Simulation summary

InLiSn in F-43m by HSEsol → calculated bandgap 0.00 eV